DFT results

compound & space group & method & remark & mixing energy relative to Ni$_3$Ge and Ni$_3$Zn in the Pm-3m structure [meV atom⁻¹] \\
\hline
ZnNi$_6$Ge & P4/mmm & r2SCAN & doubtful: it includes the strain energy of another functional's geometry & -0.705 \\